tetragonal La2PtAuAl6 [P4mm] | PBEsol+SOC | electron phonon coupling lambda 0.37 | three lowest branches share of lambda 18 % | superconducting temperature 0.15 K | superconducting temperature anisotropic 0.17 K | superconducting temperature by McMillan's formula 0.18 K | superconducting temperature by Allen and Dynes formula 0.18 K
CaFeF5 [P21/c], at 300 K | r2SCAN+U | frequency below which heat is carried (50%) 52 cm-1 | frequency below which heat is carried (90%) 323 cm-1
γ-SeO2 [Pmc21] | r2SCAN and r2SCAN+rVV10 (remark: signs depend on the cell's orientation) | electrons' part of the Pockels coefficient (r51) 1.54 pm/V | electrons' part of the Pockels coefficient (r33) 2.30 pm/V | electrons' part of the Pockels coefficient (r13) 1.10 pm/V | electrons' part of the Pockels coefficient (r42) 0.47 pm/V | electrons' part of the Pockels coefficient (r23) 0.40 pm/V
rhombohedral MnCrTi(PO4)3 [R3c] | r2SCAN+U | mean on site force constant (Mn) 107 N/m | mean on site force constant (Cr) 396 N/m | mean on site force constant (Ti) 408 N/m | mean on site force constant (P) 998 N/m | mean on site force constant (O) 358 N/m